With r²SCAN+rVV10, we obtain for wz-Al0.75Sc0.25N:Mg,Si with 4.17% Mg and 4.17% Si as percentages of all cation sites (stress-free, one quasi-random Al32Sc12Si2Mg2N48 cell, single domain) (remark: this method missed its lab check) a piezoelectric constant d33 of 15.1 pm/V, a piezoelectric constant d31 of -5.6 pm/V, a piezoelectric constant d15 of -2.7 pm/V and a piezoelectric constant d33,f of a clamped film (along c) of 9.26 pm/V. Calculations on wz-ZnO:Li,Al with 8.33% Li and 8.33% Al as percentages of all cation sites (stress-free, one quasi-random Zn40Li4Al4O48 cell, single domain) with DFT (LDA) (remark: the same calculation in r2SCAN+rVV10 missed its lab check) yield a piezoelectric constant d33 of 12.5 pm/V, a piezoelectric constant d31 of -6.1 pm/V, a piezoelectric constant d15 of -13.1 pm/V and a piezoelectric constant d33,f of a clamped film (along c) of 6.17 pm/V. Calculations on wz-Al0.67Sc0.33N:Zn,Si with 8.33% Zn and 8.33% Si as percentages of all cation sites (stress-free, one quasi-random Al24Sc16Si4Zn4N48 cell, single domain) with DFT (r2SCAN) (remark: the same calculation in r2SCAN+rVV10 missed its lab check) yield a piezoelectric constant d33 of 20.0 pm/V, a piezoelectric constant d31 of -7.3 pm/V, a piezoelectric constant d15 of -2.8 pm/V and a piezoelectric constant d33,f of a clamped film (along c) of 11.15 pm/V. Calculations on wurtzite-type GaN containing O at 6.25% of anion sites and charge-balancing cation vacancies at 2.08% of cation sites (stress-free, Ga47N45O3 cell, single domain) with DFT-PBEsol (remark: the same calculation in r2SCAN+rVV10 missed its lab check) yield a piezoelectric constant d33 of 2.8 pm/V, a piezoelectric constant d31 of -1.6 pm/V, a piezoelectric constant d15 of -3.5 pm/V and a piezoelectric constant d33,f of a clamped film (along c) of 2.00 pm/V.